* methylated a-SiO2 (SiOCH model) with 2.8 Si-CH3 and 1.4 OH per nm², (tert-butylimido)tris(dimethylamido)tantalum adsorbed, 1.45 nm² cell, gas at 10 Pa: transition-state theory on ωB97M-V//r2SCAN+rVV10 (remark: not checked against measurements; one patch of a glass that a learned potential made; the slab may have a lower form) log10 of the fractional coverage of physisorbed or chemisorbed intact molecules in equilibrium with the gas at 250 °C, not counting reactions -7.4
* bare Mo(110) slab, reaction Mo(CO)6 → Mo(CO)5* + CO* at a full inhibitor layer of hexafluoroacetylacetone (enol) (bound by Hhfac → C5HO2F6* + ½ H2; 2.6 per nm²), less one molecule per cell,, 1.54 nm² cell: rev-vdW-DF2//r2SCAN+rVV10 (remark: not checked against measurements; the top may be a constrained point on the way into the layer) apparent barrier (transition state vs. separated reactants) -0.23 eV, transition-state destabilization by the inhibitor (positive if raised), inhibited minus uninhibited surface at their respective best sites 4.39 eV
* elementary step Ta(NH3)F4* → Ta(NH2)(HF)F3* on the N termination of ε-TaN(10-11): RPBE//rev-vdW-DF2 (remark: only an estimate, as no saddle converged) activation energy (Ea) relative to the adsorbed reactant state 2.14 eV
* Hf-doped In2O3 (Ia-3, 9.5×10²⁰ cm⁻³, 3.12% of In sites substituted), periodic array of neutral dopants, site beside 6 O, at the undoped r2SCAN lattice, site symmetry 2: r2SCAN (remark: not checked against measurements; another form is close in energy, and other methods may prefer it) SOC correction to EF − EC in a rigid-band model of the pristine host at equal electron density -0.001 eV
* C2H5 adsorbed on the (10-12) facet of NbSi2 with Si as the terminating layer: r2SCAN+rVV10//rev-vdW-DF2 (remark: the same calculation in rev-vdW-DF2 missed its lab check) formation energy relative to CH4(g) and H2(g) 0.53 eV
* single Mg atom on freestanding 1T-SnS2 monolayer with two S vacancies at nearest sites on opposite faces: HSE06+rVV10 on r2SCAN+rVV10 geometries (remark: the same calculation in r2SCAN+rVV10 missed its lab check; may not be converged) transition-state energy relative to the isolated atom, for passage through the sheet -0.84 eV, relative energy of the pass-through transition state (zero: adatom on pristine sheet) 1.32 eV
* amorphous In-Ga-Zn oxide (In:Ga:Zn = 4:2:3), O atom (neighbours Zn at 2.09 Å (which has 4 O), In at 2.16 Å (5 O), In at 2.17 Å (6 O), In at 2.22 Å (5 O); 2.58 Å from the defect) at an O vacancy holding one H (charge +1; as H on metal; the missing O was bonded to 3 In and 1 Zn; nearest metals In at 2.1 Å, In at 2.3 Å, Zn at 2.4 Å, In at 2.7 Å and Zn at 3.1 Å): LAK ΔSCF on r2SCAN geometries (remark: not checked against measurements; a learned potential made the glass; without the cell's charged background, about 0.2 eV higher per unit of positive charge) ΔBE(O 1s) relative to the O mean in the defect-free film -0.17 eV
* Si3Ge:Bi (P-4m2, [Bi] = 7.5×10²⁰ cm⁻³, 2.08% of Si sites), ordered alloy, periodic array of neutral dopants, site beside 2 Si and 2 Ge, at the undoped r2SCAN lattice, site symmetry mm2, no spin-orbit coupling: TASK on r2SCAN geometries (remark: not checked against measurements; another form is close in energy, and other methods may prefer it) number of conduction electrons per impurity atom 1
* gas-phase reaction GaH2Me → GaH + CH4: ωB97M(2)//PBE0-D3(BJ) (remark: not checked against measurements) enthalpy of activation at 298 K (one step) 276.1 kJ mol⁻¹
* ZnO(10-10) (wurtzite, clean surface), Cl atom (in Cl3Hf; bonded to Hf) of the adsorbed product of the step HfCl4 → HfCl3* + Cl*, coverage 0.75 per nm²: r2SCAN ΔSCF on r2SCAN+rVV10 geometries (remark: its lab check passed, but had no case like this; the product may have lower forms) Cl 2p3/2 core-level binding energy (CLBE, from the surface's pre-adsorption vacuum level, aligned to one measured peak) 204.79 eV
* neutral Cu atom interacting with a neutral Ga atom in vacuum, lowest electronic state found, classical scattering by the repulsive part of the potential, by centre-of-mass energy: scalar-relativistic PBE0 (remark: not checked against measurements) momentum-transfer cross section at 100 eV 3.58 Å², momentum-transfer cross section at 300 eV 2.27 Å², momentum-transfer cross section at 1000 eV 1.22 Å², momentum-transfer cross section at 3000 eV 0.615 Å²
* gas-phase dissociative electron attachment e⁻ + RhCp(C4H6) → Rh(C4H6)⁻ + Cp, ligand: butadiene: r2SCAN-D4//ωB97X-D3(BJ) (remark: not checked against measurements; a ground state's spin is unsure) thermodynamic energy threshold E_thr at 0 K 3.88 eV
* the gas-phase ion-pair formation e⁻ + GeCl3(dmae) → GeCl2(dmae)⁺ + Cl⁻ + e⁻, dmae: 2-dimethylaminoethoxo: r2SCAN-D4//ωB97X-D3(BJ) (remark: not checked against measurements) thermodynamic energy threshold E_thr at 0 K 5.89 eV
* hydroxylated monoclinic HfO2(-111), with 2.3 terminal OH and 2.3 bridging OH per nm², reaction O-H* + O-Hf(OH)3* → (O)2Hf(OH)2* + H2O (condensation; following O-H* + HfCl4 → O-HfCl3* + HCl and then O-HfCl3* + H2O → O-HfCl2(OH)* + HCl and then O-HfCl2(OH)* + H2O → O-HfCl(OH)2* + HCl and then O-HfCl(OH)2* + H2O → O-Hf(OH)3* + HCl; the grafted Hf is bonded to two O and one OH of the surface), 1.31 nm² cell: r2SCAN+rVV10 zero-point vibrational energy correction to the barrier height -0.09 eV, zero-point vibrational contribution to the energy of reaction to the separated products -0.11 eV
* strontium nickel phosphide SrNi5P3 (space group Cmcm), r2SCAN structure, axes a < c < b: r2SCAN + spin-orbit coupling specific Sharvin conductance, (111) plane 0.413 ×10¹⁵ S/m²
* Si(001) surface with a 2×1 surface unit cell and H termination, reaction SiHCl(g) + H* → SiH2Cl* (insertion in a surface bond) at a surface Si atom, 2.36 nm² cell: transition-state theory on ωB97M-V//r2SCAN+rVV10 with a CCSD(T) cluster correction (remark: not checked against measurements) log10 of the reaction rate per free site in s⁻¹ from the gas at 1 Torr and 400 °C 4.4, log10 of the reaction rate per free site in s⁻¹ from the gas at 1 Torr and 600 °C 3.8, log10 of the reaction rate per free site in s⁻¹ from the gas at 1 Torr and 800 °C 3.5, log10 of the reaction rate per free site in s⁻¹ from the gas at 1 Torr and 1000 °C 3.3, common logarithm of the rate constant in s⁻¹ for the adsorbed reactant to cross the barrier at 400 °C 11.0, common logarithm of the rate constant in s⁻¹ for the adsorbed reactant to cross the barrier at 600 °C 11.4
* bare Mo(110) vs. a-SiO2 (4.1 OH/nm²), initial uptake of bis(ethylbenzene)molybdenum after the inhibitor aniline (100 Pa; a full layer wherever it stays), precursor at 10 Pa: transition-state theory on r2SCAN+rVV10 (no better than guessing on published processes) (remark: this method missed its lab check on sticking probabilities; first steps on ideal surfaces, not a film's selectivity; one patch of a glass that a learned potential made; the limits are for a further step that takes 1 s or no time; the slab has a lower form; this approach missed its lab check on selectivity; uptake on Mo(110) is rough; uptake on SiO2 is rough) lower limit of log10 of the uptake-rate ratio Mo(110)/SiO2 at 150 °C -19.5, lower limit of log10 of the uptake-rate ratio Mo(110)/SiO2 at 250 °C -15.8, lower limit of log10 of the uptake-rate ratio Mo(110)/SiO2 at 350 °C -13.3, upper limit of the common logarithm of the uptake rate on Mo(110) divided by that on SiO2, 150 °C -18.0, upper limit of the common logarithm of the uptake rate on Mo(110) divided by that on SiO2, 250 °C -12.0, upper limit of the common logarithm of the uptake rate on Mo(110) divided by that on SiO2, 350 °C -7.9
* gas-phase reaction La(OiPr)3 + H2O → La(OH)(OiPr)2 + iPrOH: PBE0-D3(BJ) (remark: not checked against measurements; the saddle lies below the separated products; the reactants first form a complex; the barrier from the reactants' complex may be much higher) ΔH^‡ at 298 K for one step, referenced to isolated reactants -64.9 kJ mol⁻¹, activation entropy at 298 K and 1 bar for a single step, relative to separated reactants -155 J/(mol K)
* β-SiC, Mg incorporated on the C sublattice (Mg_C), charge +4, Mg relaxed off the site, like an interstitial beside a vacancy: HSE06 (remark: from a small supercell, whose images affect the defect strongly) d(Mg–C) for the 3 closest C neighboring Mg or its starting site 2.13 angstrom, Mg–C stretching force constant for the 3 nearest C atoms among the neighbors of Mg and of its initial site 5.2 eV/Å², d(Mg–Si) for the 3 closest Si neighboring Mg or its starting site 2.37 angstrom, Mg–Si stretching force constant for the 3 nearest Si atoms among the neighbors of Mg and of its initial site 9.0 eV/Å², magnesium–silicon separation for the 4th closest Si in the combined coordination environment of Mg and its unrelaxed site 3.25 angstrom, Mg–Si stretching force constant for the 4th nearest Si among the neighbors of Mg and of its initial site 0.2 eV/Å²
* isolated slab with 6 metal-atom layers built from bulk ferroelectric Pca21 HfO2 in the (001) orientation, polar axis c, 1×2 cell, with 2 × (OH⁻ added on the positive face and H⁺ added on the negative face), doped with 1 La for Hf and 1 F for O per 52 Å² cell, dopants in the outermost cation layer at the polarization's negative face: PBEsol on r2SCAN+rVV10 geometries (remark: not checked against measurements) solution energy (taking up hexagonal La2O3 and HF and giving off monoclinic HfO2 and H2O) -2.651 eV per La
* neutral Na atom interacting with a neutral Ca atom in vacuum, lowest electronic state found, spin-unrestricted: scalar-relativistic r2SCAN mean-square total spin ⟨S²⟩ at a distance of 0.125 Å 0.75, mean-square total spin ⟨S²⟩ at a distance of 0.15 Å 0.75, mean-square total spin ⟨S²⟩ at a distance of 0.2 Å 0.75, mean-square total spin ⟨S²⟩ at a distance of 0.25 Å 0.75, mean-square total spin ⟨S²⟩ at a distance of 0.3 Å 0.75, mean-square total spin ⟨S²⟩ at a distance of 0.35 Å 0.75
* N on O's site in amorphous In-Ga-Zn oxide (In:Ga:Zn = 2:2:1), at an O site originally bonded to Zn at 1.91 Å, In at 2.14 Å, In at 2.18 Å, In at 2.25 Å, Fermi level at the conduction band minimum, against ½N2 and ½O2: r2SCAN (remark: a learned potential made the glass; not checked against measurements, and a related check on crystals missed; one site in one model) E_f (q = +1) 5.54 eV, E_f (q = -1) 4.47 eV
* elementary step SiCl4* + * → SiCl3* + Cl* on NiSi2(111) with Si termination: harmonic transition-state theory on RPBE//rev-vdW-DF2 300 °C reverse rate constant per site at unit coverages, log10(k/s⁻¹) -3.9, common logarithm of the reaction probability per molecule striking the surface from the gas at 300 °C -14.9
* Pca2₁ ZrO2 with 6.25% Ti on the cation sites, (111) film at +2% biaxial strain, one quasi-random Zr30Ti2O64 cell, single domain, axis 1 the long one and 3 along the polarization as counted from fluorite: LDA (remark: not checked against measurements) e33 -2.15 C m⁻², e31 -2.74 C m⁻², e32 -2.47 C m⁻², e15 -0.51 C m⁻², e24 0.76 C m⁻²
* beta-ZrF4 (-111), reaction Zr* + 4 F* + PMe3(g) → Zr vacancy + ZrF4(PMe3)(g) at a top Zr atom (originally bonded to 6 F), 1.80 nm² cell: r2SCAN+rVV10 (remark: not checked against measurements) energy of the overall reaction per atom removed 1.83 eV
* amorphous InGaZnO_x (In/Ga/Zn molar ratio 1/1/4), Ga atom (neighbours O at 1.79, 1.82 and 1.83 Å; H at 1.84 Å; nearest metal In at 3.15 Å; 1.84 Å from the defect) at an O vacancy holding one H (charge +1; as H on metal; the missing O was bonded to 2 Ga and 1 Zn; nearest metals Zn at 1.9 Å, Ga at 1.9 Å, Ga at 1.9 Å, Ga at 3.2 Å and Ga at 3.4 Å): HSE06 ΔSCF on r2SCAN geometries (remark: not checked against measurements; a learned potential made the glass; without the cell's charged background, about 0.2 eV higher per unit of positive charge) ΔBE(Ga 2p) relative to the Ga mean in the defect-free film 0.41 eV
* vapor-phase elimination of atomic Cl from SiFClI to give SiFI: B2GP-PLYP-D3(BJ)//ωB97X-D3(BJ) (remark: not checked against measurements) BDE at 0 K 2.85 eV
* antipolar orthorhombic (Pbca) Hf0.5Zr0.5O2 co-doped with 6.25 cat.% Lu and 6.25 cat.% Ta, stress-free, one quasi-random Hf14Zr14Lu2Ta2O64 cell: r2SCAN+rVV10 (remark: not checked against measurements) minimum pseudocubic lattice parameter 5.013 angstrom, pseudocubic lattice parameter bpc, with apc ≤ bpc ≤ cpc 5.069 angstrom, maximum pseudocubic lattice parameter 5.238 angstrom
* reaction W((CH3)3CN)2(N(CH3)2)2(g) + 4 SiH3Cl(g) → WSi2(s) + 2 CH3C(CH2)CH3(g) + 2 CH3NCH2(g) + 2 SiCl2(g) + 5 H2(g) + 2 NH3(g): rev-vdW-DF2 (remark: this method missed its lab check, putting depositions too far uphill) electronic reaction energy ΔEr 3.97 eV, Gibbs free energy of reaction at 200 °C and 1 bar partial pressure of each gas -1.77 eV, Gibbs free energy of reaction at 300 °C and 1 bar partial pressure of each gas -2.87 eV, Gibbs free energy of reaction at 400 °C and 1 bar partial pressure of each gas -3.97 eV
* Ru(0001) (clean), band of the O-H stretch of OH bonded to three Ru (one mode per cell) at the reacting site after the step H2O → OH* + H* (H2O dissociates at a bond to H), 1.0 nm² cell: rev-vdW-DF2 (remark: not checked against measurements; the product may have lower forms) absolute IR intensity A per cell (E-field perpendicular to the surface) 34 km/mol
* SiHF2 adsorbed on the NiSi (010) facet terminated by nickel and silicon (b axis shortest, c axis longest): rev-vdW-DF2 sum of net atomic Bader charges over the adsorbate -0.19 e, work-function difference between the surface with and without the adsorbate, one adsorbate per 1.16 nm² 0.34 eV, highest harmonic vibrational frequency of the adsorbate 1563 cm^-1
* SiClF* → SiCl* + F* on the Si-terminated (10-11) surface of hexagonal MoSi2: rev-vdW-DF2 (remark: not checked against measurements) reaction energy with each species adsorbed separately -0.05 eV